RhAsS (space group Pca21), (010) surface, 5.8 Å film by HISS => E_vac − E_VBM 5.6 eV
AuAsO3(100) (space group C2/m), 9.7-Å-thick slab by r²SCAN => E_vac − E_VBM 5.8 eV
BaGaSbF(100) (space group P4/nmm), 9.6-Å-thick slab by r²SCAN => E_vac − E_VBM 3.5 eV
beta-AgGaO2(100), 10.9-Å-thick slab by HSE => E_vac − E_VBM 6.2 eV
PbSnTe2(11-20) (space group R3m), 8.8-Å-thick slab by HSE => E_vac − E_VBM 4.8 eV
LiMgBN2(100) (space group I-4m2), 15.1-Å-thick slab by HSE => E_vac − E_VBM 5.5 eV
Ga5PAs4 (space group I-4m2), (100) surface, 6.0 Å film by r²SCAN+D3(BJ) => E_vac − E_VBM 5.3 eV
Sr2ScO3Cl(100) (space group P4/nmm), 8.1-Å-thick slab by r²SCAN => E_vac − E_VBM 5.1 eV
K2Ag2GeSe4(010) (space group Fddd), 10.2-Å-thick slab by MS0 => E_vac − E_VBM 5.2 eV
ThOI2 (space group R3m), ultrathin sheet, 2 monolayers by r²SCAN+D3(BJ) => E_vac − E_VBM 6.1 eV
Ga2Al2NP3(11-20) (space group R3m), 5.5-Å-thick slab by HSE => E_vac − E_VBM 5.9 eV
PdAgF4(001) (space group P21/c), 11.2-Å-thick slab by HLE17 => E_vac − E_VBM 9.0 eV